First-principles data

Q: What does MACE-MPA-0 (machine-learned potential) give for orthorhombic ordered Sn0.5Ge0.5OS in #65 (under an applied pressure of 12 GPa)?
A: The volume is 14.4 Å³ per atom.

Q: What does DFT-r2SCAN give for rhombohedral ordered PbTe0.5S0.5 in #166 (-1.5% equibiaxial strain in (0001))?
A: The energy relative to the unstrained cell is 3.221 meV/atom and the mean in-plane stress, positive in tension is -1.131 GPa.

Q: What does DFT-PBEsol give for orthorhombic ordered GaP0.4As0.6 in #44 (-2% uniaxial strain parallel to [010])?
A: The energy relative to the unstrained cell is 3.513 meV/atom and the uniaxial stress, positive in tension is -2.553 GPa.

Q: What does revPBE give for rock-salt SiC in Fm-3m (remark: doubtful: it includes the strain energy of another functional's geometry)?
A: The formation energy is 0.49 eV per atom.
Experiment gives SiC (β, cubic, F-43m) a formation enthalpy of -65.3 kJ/mol (298 K).

Q: What does DFT-PBE give for monoclinic V2TaTiC4 in #13 (+0.75% equibiaxial strain in (100))?
A: The density of states within about 0.4 eV of the Fermi level is 0.438 states/eV per atom, the energy relative to the unstrained cell is 2.068 meV/atom and the mean in-plane stress, positive in tension is 4.441 GPa.

Q: What does DFT-PBE give for InCu7O4 in P2/m (-3% uniaxial strain along [001]) (remark: doubtful)?
A: The hole mass (harmonic mean over directions) is 1.116 m_e.

Q: What does PET-MAD-S 1.6 (machine-learned potential) give for tetragonal CuCd2GaS4 in #121 (-2.4% equibiaxial strain in (100))?
A: The lowest optical phonon at the zone centre (negative if imaginary) is 56.24 cm⁻¹.

Task: estimate the DFT-PBEsol result for monoclinic LuScAl2O6 in #14.
Answer: mean electron effective mass 0.41 electron masses

Q: What does PW91 give for Na4BaS2Cl2 in P4/mmm?
A: The mean electron effective mass is 0.38 electron masses.

Task: estimate the DFT-r2SCAN result for SnSi4C5 in P3m1 (-0.75% biaxial strain in the (0001) plane).
Answer: hole mass (harmonic mean over directions) 0.585 m_e

Q: What does DFT-PBE give for a two-dimensional crystal of ordered W0.5Mo0.5S2 (biaxial strain ε∥ = +2%)?
A: The energy relative to the unstrained cell is 11.47 meV/atom and the mean in-plane stress, positive in tension is 3.139 N/m.

Q: What does PW91 give for monoclinic Li2NiZrO4 in #12?
A: The formation energy is -2.36 eV per atom.